Computed values

With BLYP+D3(BJ), we obtain for ordered Sr1.5Ca0.5Si0.5Ge0.5O4 in C2, monoclinic an alloy formation enthalpy from the F222 parent compounds Sr4SiGeO8 and Ca4SiGeO8 of 9.250 meV per atom.
With BLYP+D3(BJ), we obtain for SrCa3SiGeO8 in C2 an alloy formation enthalpy from the F222 parent compounds Sr4SiGeO8 and Ca4SiGeO8 of 3.098 meV per atom.
With vdW-DF3-opt2, we obtain for ordered SrCaSi0.5Ge0.5O4 in C2, monoclinic an alloy formation enthalpy from the F222 parent compounds Sr4SiGeO8 and Ca4SiGeO8 of -1.973 meV per atom.